Formula  Space group  Case  Theory  D(E) averaged from about 0.2 eV below to about 0.2 eV above EF [states/eV per atom]
ZrMoS5  I4mm  at 6 GPa  GGA-PBE  0.448